Simulation summary

amorphous phase of In-Ga-Zn-O with 4:1:1 cation stoichiometry, O atom (bonded to 3 In and 1 Zn at 2.04 to 2.27 Å), melt-quench model no. 7, without defects by LAK on r²SCAN geometries (remark: such values missed their lab check; a learned potential made the glass) -> ¹⁷O NMR quadrupolar coupling parameter C_Q 1.83 MHz
amorphous phase of In-Ga-Zn-O with 1:4:1 cation stoichiometry, O atom (bonded to 3 Ga and 1 Zn at 1.82 to 2.14 Å), melt-quench model no. 5, without defects by LAK on r²SCAN geometries (remark: such values missed their lab check; a learned potential made the glass) -> ¹⁷O NMR quadrupolar coupling parameter C_Q -2.96 MHz
amorphous phase of In-Ga-Zn-O with 1:3:6 cation stoichiometry, O atom (bonded to 1 Ga and 2 Zn; 2.55 Å from the defect) at an O vacancy holding two H (charge +2; as one H on metal and a hydroxyl; the missing O was bonded to 2 Ga and 1 Zn; nearest metals Ga at 1.8 Å, Ga at 1.9 Å, Zn at 2.6 Å, Zn at 3.2 Å and Ga at 3.4 Å) by r2SCAN (remark: such values missed their lab check; a learned potential made the glass) -> ¹⁷O NMR quadrupolar coupling parameter C_Q 4.20 MHz, η (EFG) 0.71
amorphous Ga-Zn-O with Ga:Zn = 1:2, O atom (bonded to 1 Ga and 2 Zn; 3.22 Å from the defect) at interstitial H (charge -1; as H on metal; nearest metals Zn at 1.6 Å, Ga at 2.9 Å, Zn at 3.0 Å, Zn at 3.2 Å and Ga at 3.4 Å) by LAK on r²SCAN geometries (remark: such values missed their lab check; a learned potential made the glass; usually not the lowest form at this charge) -> ¹⁷O NMR quadrupolar coupling parameter C_Q 3.75 MHz
amorphous Ga-Zn-O with Ga:Zn = 1:1, O atom (bonded to 2 Ga and 1 Zn; 3.09 Å from the defect) at interstitial H (charge +1; as a hydroxyl; nearest metals Ga at 2.3 Å, Ga at 2.3 Å, Zn at 2.4 Å, Ga at 2.7 Å and Zn at 3.0 Å) by r2SCAN (remark: such values missed their lab check; a learned potential made the glass; includes a lasting rearrangement of the glass) -> ¹⁷O NMR quadrupolar coupling parameter C_Q 5.54 MHz, η (EFG) 0.54
amorphous In-Ga-O with In:Ga = 1:1, O atom (bonded to 3 In and 1 Ga; 3.20 Å from the defect) at an O vacancy holding two H (charge +2; as one H on metal and a hydroxyl; the missing O was bonded to 2 In and 1 Ga; nearest metals Ga at 1.8 Å, In at 2.3 Å, In at 2.9 Å, In at 3.7 Å and Ga at 3.7 Å) by LAK on r²SCAN geometries (remark: such values missed their lab check; a learned potential made the glass; the sign means little, as η is near 1) -> ¹⁷O NMR quadrupolar coupling parameter C_Q -1.38 MHz
amorphous In-Ga-Zn oxide (In:Ga:Zn = 5:1:6), O atom (bonded to 2 In and 2 Zn at 1.93 to 2.24 Å), defect-free, quenched sample 6 by r²SCAN with semicore states (remark: such values missed their lab check; a learned potential made the glass) -> ¹⁷O NMR quadrupolar coupling parameter C_Q -1.94 MHz
amorphous In-Zn-O with In:Zn = 1:5, O atom (bonded to 1 In and 3 Zn; 2.79 Å from the defect) at interstitial H (charge +1; as a hydroxyl; nearest metals Zn at 2.3 Å, Zn at 2.4 Å, Zn at 2.5 Å, Zn at 2.5 Å and Zn at 2.8 Å) by HSE06 on r²SCAN geometries (remark: such values missed their lab check; a learned potential made the glass) -> ¹⁷O NMR quadrupolar coupling parameter C_Q -1.87 MHz
amorphous Ga-Zn oxide (Ga:Zn = 2:1), O atom (bonded to 3 Ga at 1.88 to 1.90 Å), defect-free, quenched sample 4 by LAK on r²SCAN geometries (remark: such values missed their lab check; a learned potential made the glass) -> ¹⁷O NMR quadrupolar coupling parameter C_Q 5.58 MHz
amorphous In-Zn oxide (In:Zn = 1:3), O atom (bonded to 1 In and 3 Zn; 3.50 Å from the defect) at an O vacancy (charge 0; the missing O was bonded to 1 In and 3 Zn; nearest metals In at 1.7 Å, Zn at 1.8 Å, Zn at 2.1 Å, Zn at 2.5 Å and In at 3.3 Å) by HSE06 on r²SCAN geometries (remark: such values missed their lab check; a learned potential made the glass; it may ionize in a larger cell) -> ¹⁷O NMR quadrupolar coupling parameter C_Q -2.51 MHz
amorphous In2O3, O atom (bonded to 3 In at 2.05 to 2.14 Å), defect-free, quenched sample 6 by r²SCAN with semicore states (remark: such values missed their lab check; a learned potential made the glass) -> ¹⁷O NMR quadrupolar coupling parameter C_Q 4.12 MHz
amorphous In-Zn-O with In:Zn = 1:2, O atom (bonded to 1 In and 4 Zn; to 1 In and 3 Zn without the defect; 2.58 Å from the defect) at interstitial H (charge -1; as H on metal; nearest metals Zn at 1.6 Å, In at 1.8 Å, Zn at 2.4 Å, Zn at 2.9 Å and Zn at 3.1 Å) by LAK on r²SCAN geometries (remark: such values missed their lab check; a learned potential made the glass; usually not the lowest form at this charge) -> ¹⁷O NMR quadrupolar coupling parameter C_Q -1.23 MHz